crystal	symmetry	system	functional	remark	result
orthoferrite SmFeO<sub>3</sub>	-	-	r2SCAN+U and HSE06	-	strongest infrared line 307 cm-1; strongest infrared line's intensity 828 km/mol; total infrared intensity 5138 km/mol; highest polar longitudinal frequency 653 cm-1
SrCaSb	I4/mmm	-	r2SCAN+rVV10	-	rms displacement at 298 K (Sr, c) 0.097 Å; rms displacement at 298 K (Sr, perpendicular to c) 0.116 Å; rms displacement at 298 K (Ca, c) 0.115 Å; rms displacement at 298 K (Ca, perpendicular to c) 0.104 Å; rms displacement at 298 K (Sb, c) 0.091 Å; rms displacement at 298 K (Sb, perpendicular to c) 0.101 Å
KCN<sub>7</sub> (potassium 5-azidotetrazolate)	P2<sub>1</sub>/c	-	r2SCAN	-	strongest infrared line 2253 cm-1; strongest infrared line's intensity 819 km/mol; total infrared intensity 1813 km/mol; highest polar longitudinal frequency 2276 cm-1
K<sub>2</sub>CuCl<sub>3</sub> (potassium trichlorocuprate(I))	Pnma	-	r2SCAN+rVV10	-	volume 24.9 Å³ per atom
Nb2Ru3Si2	R3m	holes	r2SCAN + spin-orbit coupling	The undoped crystal's own electrons and holes change the coefficient by 10 μV/K or more up to 10¹⁸ per cm³ at 300 K, up to 10²⁰ at 600 K and up to 10²⁰ at 900 K, and the second set's often at heavier doping and lower temperature too. Those values, of which some even have their sign reversed, hang on the gap, and on giving electrons and holes the same relaxation time. HSE06 gives these bands a gap of 0.65 eV	Seebeck coefficient at 600 K (doping 1e+18 per cm³) -92 μV/K; Seebeck coefficient at 600 K (doping 1e+19 per cm³) 63 μV/K; Seebeck coefficient at 600 K (doping 1e+20 per cm³) 277 μV/K; Seebeck coefficient at 600 K (doping 1e+21 per cm³) 154 μV/K
GaSnMoO6	P42nm	-	r2SCAN+U	-	net magnetic moment 0.00 μB per atom
cadmium silicon phosphide chalcopyrite	-	-	r2SCAN + spin-orbit coupling	-	undoped Seebeck coefficient (a, 900 K) -412 μV/K; undoped Seebeck coefficient (c, 900 K) -187 μV/K
GaSbO<sub>4</sub> (gallium antimonate)	Cmmm	electrons as charge carriers	HSE06 + spin-orbit coupling	-	highest power factor over relaxation time (300 K) 2.1 ×10¹⁰ W/(m K² s); highest power factor over relaxation time (600 K) 5.9 ×10¹⁰ W/(m K² s); highest power factor over relaxation time (900 K) 11 ×10¹⁰ W/(m K² s)
CrSiPO	P4/nmm	-	r2SCAN	has imaginary modes	most imaginary phonon frequency -51 cm-1; highest phonon frequency 576 cm-1
RhSi<sub>3</sub>P<sub>2</sub>	P1	-	r2SCAN	-	strongest Raman line 192 cm-1; strongest Raman line percent of area 31; strongest Raman line efficiency 15000 ×10⁻⁹ per cm per sr; total Raman efficiency 48000 ×10⁻⁹ per cm per sr; mean electronic permittivity 16.71
Cd<sub>2</sub>As<sub>3</sub>I	C2/c	for T = 600 K	r2SCAN+rVV10	-	lattice thermal conductivity within one 100 nm grain (a) 0.68 W/(m K); lattice thermal conductivity within one 100 nm grain (b) 0.64 W/(m K); lattice thermal conductivity within one 100 nm grain (c) 0.56 W/(m K)
Zn<sub>2</sub>Ta<sub>2</sub>O<sub>7</sub>	C2/m	-	r2SCAN	has imaginary modes; without LO-TO splitting	highest zone-center phonon frequency 941 cm⁻¹